Simulation summary

Task: estimate the AM05 result for Ca₂TaNb₃Ru₆ (I4mm) (remark: doubtful: it includes the strain energy of another functional's geometry).
Answer: excess enthalpy over a mechanical mixture of P4/mmm CaNb₂Ru₃ and P4/mmm CaTa₂Ru₃ 0.641 meV/atom